DFT results

baddeleyite-type HfO2, O vacancy adjacent to a C dopant on an O site, on the O site with 4 Hf neighbours at a mean 2.20 Å and the O site with 3 Hf neighbours at a mean 2.08 Å, net spin 1 μB at charge -1 and 0 μB at charge -2, in a metastable form at charge -2 by HSE06 (remark: such energies were too low in their lab check) → E_opt (vertical), electron photoionization to the conduction band from charge -2 1.74 eV
ordered Hf0.5Zr0.5O2 (space group Pc), H interstitial adjacent to a W dopant on a Hf site, net spin 2 μB at charge -1 and 1 μB at charge -2, in a metastable form at charge -1 by HISS (remark: such values missed their lab check) → E_opt (vertical), electron photoionization to the conduction band from charge -2 2.49 eV